{"formula": "BiCoGaO6", "sg": "P-31c", "xc": "r2SCAN+U+rVV10", "density [g/cm^3]": 7.64, "formation energy with respect to competing phases [meV per atom]": 99}